Simulation summary

According to PET-OMat-S (machine-learned potential), substitutional Cu on the Co site (next to 5 Co, 2 Nb and 6 Ti) in Ti$_5$NbCo$_6$ (space group C2/m) (1 in 12) has a substitution energy of 0.66 eV.
According to HISS+SOC, the (010) BiNbO$_4$ surface (space group C2/c) (5.6 Å film) has an ionization potential of 9.16 eV.
According to r2SCAN meta-GGA, SrMoF6 (space group I4/m) (remark: doubtful: it includes the strain energy of another functional's geometry) has a formation energy of -3.27 eV per atom.
At the r2SCAN meta-GGA level, a thin film exposing the (100) face of HfZrTa$_2$Si$_2$ (about 8 Å thick) shows a density of states within about 0.2 eV of the Fermi level of 0.885 states/eV per atom.
According to DFT (PBEsol), Se substituting for As (site 1 of 5) in Ga3Al4P2As5 (space group R3m) (1 in 15) has a substitution energy of 0.44 eV.
At the HSEsol level, the (11$\bar{2}$0) K$_4$NaAt$_5$ surface (space group R$\bar{3}$m) (5.0 Å film) shows a calculated band gap of 3.95 eV.
At the PET-MAD-S 1.6 (machine-learned potential) level, PdAu$_4$SnAs$_2$ (space group Immm) shows a formation energy of 0.03 eV per atom.
According to DFT (PBEsol), HgZn$_4$S$_3$Se$_2$ (space group Imm2) has a formation energy of -0.63 eV per atom.
At the HSE12+SOC level, the (001) surface of Y2PbTe4 (space group C2/m) (20.4 Å film) shows an electron affinity of 4.98 eV.
According to r2SCAN meta-GGA, substitutional Cl on the Te site in zinc blende BeTe (1 in 27) (remark: doubtful) has a substitution energy of 1.36 eV.
At the HSE06 hybrid DFT level, the (111) YbPb$_3$ surface (space group Pm$\bar{3}$m) (5.6 Å film) (remark: doubtful) shows a density of states within about 0.2 eV of the Fermi level of 0.477 states/eV per atom.
At the DFT (PBEsol) level, the (100) CaMgAuAl surface (space group C2/m) (10.3 Å film) (remark: doubtful) shows a density of states within about 0.2 eV of the Fermi level of 0.425 states/eV per atom.
According to SOGGA, the (10$\bar{1}$0) ScCu$_3$Ga$_2$ surface (space group P6$_3$/mmc) (3.6 Å film) (remark: doubtful) has a density of states within about 0.2 eV of the Fermi level of 0.706 states/eV per atom.
At the SG4 level, W$_2$AlGaSe$_8$ (space group Cm) shows a formation energy of -0.37 eV per atom.
At the r2SCAN+D3(BJ) level, Cd5HgO6 (space group C2/m) shows a formation energy of -1.12 eV per atom.
According to HSE06 hybrid DFT, a thin film exposing the (100) face of Rb$_2$NiH$_4$ (about 9 Å thick (on the ordered crystal's own axes), with Cl for the outermost H) has an ionization potential of 6.09 eV.